B3PW91 run on Ti3Pt2NiSi3 (#156), +1% uniaxial strain along [11-20] finished: calculated band gap = 1.77 eV
r²SCAN run on Mn2CoInN (P4/mmm), -2% biaxial strain in the (001) plane (remark: doubtful: the result may owe much to the strain of another method's geometry) finished: net magnetic moment μ = 0.98 μ_B/atom
PBEsol run on Nb2IrCo (#166) (remark: doubtful) finished: formation energy from the elements = -0.12 eV atom⁻¹
SevenNet-l3i5 (machine-learned potential) run on Ta5VRhSb (Pmm2) finished: VRH shear modulus G = 48.41 GPa, VRH Young's modulus = 133.5 GPa, Poisson's ratio νH in the Hill approximation = 0.379, polycrystalline longitudinal elastic wave velocity vl = 4.216 km/s, transverse acoustic velocity vT in polycrystalline form = 1.864 km/s, Debye temperature (elastic) = 240.9 K
rSCAN run on ZrTiZnGa (#119) (remark: doubtful: it includes the strain energy of another functional's geometry) finished: formation energy from the elements = -0.41 eV atom⁻¹
r²SCAN run on MgAl2GeO6 (R3) finished: calculated band gap = 5.29 eV
PBEsol run on CaC2 (I4/mmm), at 2 GPa finished: static dielectric constant κ = 9.5
rev-vdW-DF2 run on SBr3 (#8) (remark: doubtful: two programs disagree under rev-vdW-DF2) finished: electron band mass = 1.64 m0